Calculated properties

At the r2SCAN level, a hydrogen interstitial in La2Sc2O5 (lanthanum scandium oxide) (space group Imma) shows a volume that one added H atom takes up of 1.0 Å³ and a change of the cell's net moment with one H atom added of 0.00 μB.
According to HSE06, Bi4Te3Se3 (space group R3m) has a calculated least direct gap of 0.63 eV.
According to r2SCAN+rVV10, Sr2Cu2HfSe5 (space group C2/m) has a density of 6.34 g/cm³, an energy above competing phases of 4 meV/atom and a cohesive energy of 4.70 eV/atom.
At the r2SCAN+rVV10 level, beta-CdP2 shows a bulk modulus of 65 GPa.
At the r2SCAN level, GeSi3O8 (space group Immm) shows a depth of the self-trapped electron's level of 1.88 eV, an electron self-trapping energy of 0.24 eV and a self-trapping energy of an electron on a metal or metalloid of 0.24 eV.
At the r2SCAN level, HfTaGe (space group I4/mmm) shows an energy of formation of -0.63 eV/atom.
According to HSE06, NiZnGeO4 (space group Pnma) has a net moment of 0.00 μB/atom.
At the r2SCAN level, HfFeSi (hafnium iron silicide) (space group Pnma) shows an elongation of the equilibrium shape of 1.05, a flatness of the equilibrium shape of 1.029, a share of the equilibrium shape on its main form of face of 35 %, a mean surface energy of the equilibrium shape of 2.34 J/m², a formation energy of a 5 nm particle of -0.411 eV per atom and a sphericity of the equilibrium shape of 0.95.
At the r2SCAN level, AgBaSF (space group P4/nmm) shows a net moment of 0.00 μB/atom.
According to HSE06 with spin-orbit coupling where it matters, at 300 K, Mg2InTaO6 (magnesium indium tantalum oxide) (space group R3) has a density-of-states mass of the electrons in HSE06 of 2.41 mₑ.
According to r2SCAN+rVV10, Dy12Ge5S28 (space group P1) has a density of 5.62 g/cm³ and an energy above competing phases of -3 meV/atom. Measurements on Dy6Ge2.5S14 (alloy, hexagonal, Dy6Ge2.5S14 type, P63) find a density of 5.59 g/cm³ (X-ray density).
At the r2SCAN level, the Fe-Co-Al compound Fe2CoAl4 (space group C2/m) shows a bulk modulus of 122 GPa.